Simulation summary

| crystal | symmetry | system | experiment | functional | remark | result |
|---|---|---|---|---|---|---|
| hexagonal tripotassium bismuthide | P63/mmc, no. 194 | tellurium at the bismuth position (TeBi), 1 in 6 | - | r2SCAN | doubtful | total spin magnetic moment of the cell 0.499 μB; highest spin magnetic moment among all atomic sites 0.015 μB |
| SSe3Zn4 | P3m1, no. 156 | - | - | r2SCAN+D3(BJ) | - | calculated maximum gap around the Fermi energy 2.032 eV; calculated HOMO-LUMO gap 2.032 eV |
| Cu2Ag4ZnO8 | I4/mmm | - | - | MACE-MPA-0 (machine-learned potential) | - | average volume per atom 14.9 Å³/atom |
| MoW2O8 (molybdenum tungsten oxide) | Amm2, no. 38 | niobium at the tungsten position (NbW) (7-fold site), 1 in 6 | - | BLYP | doubtful: it includes the strain energy of another functional's geometry | substitution energy -2.18 eV |
| AsCuOTh | P4/nmm, no. 129 | - | - | r2SCAN | - | average volume per atom 16.6 Å³/atom |
| FeCoPd2P2 (iron cobalt palladium phosphide) | P-4m2, no. 115 | lithium at the palladium position (LiPd), 1 in 8 | - | PBEsol | - | mean density of states in a window of roughly ±0.4 eV centred on E_F 0.585 states/eV per atom |
| intermetallic Be17Zr2 | R-3m, no. 166 | neutral missing beryllium atom (VBe) (12-fold site), 38-atom cell, Be-rich | - | r2SCAN+SOC | - | formation energy E_f 2.11 eV |
| Ga3InSSe3 | Pm, no. 6 | 2D form, 1 layer | - | PBEsol+D3(BJ) | - | electron affinity χ 4.12 eV |
| MgCu2In | P63/mmc | - | - | r2SCAN | - | mean density of states in a window of roughly ±0.4 eV centred on E_F 0.280 states/eV per atom |
| Y2Nb16C9 (yttrium niobium carbide) | C2/m, no. 12 | close pair | - | HSE06 | - | mean density of states in a window of roughly ±0.4 eV centred on E_F 0.384 states/eV per atom |
| KNa2Sb (potassium sodium antimonide) | Fm-3m, no. 225 | (110) facet, 8.2 Å film | KNa2Sb (cubic, AlCu2Mn type, Fm-3m): band gap 1.0 eV (p-type) | rev-vdW-DF2 | - | calculated band gap 0.18 eV |
| La3ZnN | R-3c | (11-20) surface, 7.0 Å film | - | r2SCAN | - | mean density of states in a window of roughly ±0.2 eV centred on E_F 0.674 states/eV per atom |
| intermetallic Hf2MnPd9 | P4/mmm, no. 123 | scandium at the hafnium position (ScHf), 1 in 4 | - | HSE06 | - | mean density of states in a window of roughly ±0.4 eV centred on E_F 0.342 states/eV per atom; spin polarisation in the vicinity of the Fermi level -5.33 %; total spin magnetic moment of the cell 9.409 μB; highest spin magnetic moment among all atomic sites 4.532 μB |
| Ta2Nb2Mn | I4/mmm | (101) surface, 12.4 Å film | - | r2SCAN+rVV10 | - | mean density of states in a window of roughly ±0.2 eV centred on E_F 0.854 states/eV per atom |
| Hf3Zr2CN4 | I4mm | - | - | PBEsol | - | a-axis lattice constant 3.214 Å; length of lattice vector c 22.75 Å; theoretical density 11.11 g/cm3; mean nearest-neighbor separation 2.249 Å; closest atom–atom distance 2.234 Å |
| ScZrP2 | R-3m | (11-20) surface, 7.4 Å film | - | PET-OMAD-S (machine-learned potential) | - | surface energy per unit area 1.74 J m-2 |
| (101) intermetallic Hf3Mn2Fe surface | P4/mmm, no. 123 | 11.8 Å film | - | vdW-DF2 | doubtful: it includes the strain energy of another functional's geometry | surface energy per unit area 1.90 J m-2 |
| (110) CaIrO3-type CoF3Na surface | - | 5.7 Å film | - | r2SCAN+rVV10 | - | electron affinity χ 3.21 eV |
| Sr2NbN3 (strontium niobium nitride) | C2/c, no. 15 | - | - | PBEsol | - | calculated lowest direct band-gap energy E_dir 2.347 eV |
| Ti3GaC | C2/m | Ta substituting for Ti (next to 1 C), 1 in 18 | - | optB88-vdW | doubtful: it includes the strain energy of another functional's geometry | substitution energy 0.29 eV |
| AgLaOSe | P4/nmm, no. 129 | cadmium at the silver position (CdAg), 1 in 8 | - | HSE06 | doubtful: it includes the strain energy of another functional's geometry | substitution energy 1.11 eV |
| SrAgBiSe3 (strontium silver bismuth selenide) | P21/m, no. 11 | tin at the bismuth position (SnBi), 1 in 4 | - | r2SCAN+rVV10 | - | substitution energy 0.44 eV |
| CaCoO6Te | P312, no. 149 | neutral lithium in an interstitial position (Li_{i}), 27-atom cell, from the pure elements | - | r2SCAN | doubtful: the run may have ended in a false, metastable or unconverged electronic or spin state | formation energy E_f -3.93 eV |
| Ti6CuAl | P-6m2 | neutral Ti vacancy (site 2 of 2), 24-atom cell, from the pure elements | - | rVV10 | doubtful: it includes the strain energy of another functional's geometry | formation energy E_f 1.80 eV |
| PtTe5 (platinum telluride) | Cmmm, no. 65 | - | - | r2SCAN+SOC | - | mean density of states in a window of roughly ±0.2 eV centred on E_F 0.274 states/eV per atom |
| intermetallic Nb2RhCo2 | P4/mbm, no. 127 | - | - | r2SCAN | - | calculated band gap 0.00 eV |
| C3Si7 | I-4m2, no. 119 | neutral missing carbon atom (VC) (site 2 of 2), 50-atom cell | - | PBEsol | - | mean density of states in a window of roughly ±0.4 eV centred on E_F 0.255 states/eV per atom |
| As2BiLa6P2Sb | C2/m, no. 12 | - | - | PBEsol | - | average volume per atom 29.9 Å³/atom |
| (110) Ba2GeO2Te2 surface | P21/m, no. 11 | 9.3 Å film | - | HSE12s | - | calculated band gap 1.67 eV |
| As4Ga4InN | R3m, no. 160 | neutral missing arsenic atom (VAs) (site 4 of 4), 40-atom cell | - | r2SCAN | - | calculated HOMO-LUMO gap 0.000 eV |
| Ca2Pt7GaP3 (calcium platinum gallium phosphide) | I-4m2, no. 119 | neutral missing platinum atom (VPt) (site 3 of 4), 26-atom cell, from the pure elements | - | MACE-MPA-0 (machine-learned potential) | - | formation energy E_f 1.08 eV |
| Hf2Zr2NbS10 (hafnium zirconium niobium sulfide) | P3m1, no. 156 | selenium at the sulfur position (SeS) (site 4 of 10), 1 in 30 | - | rVV10 | - | mean density of states in a window of roughly ±0.4 eV centred on E_F 0.236 states/eV per atom |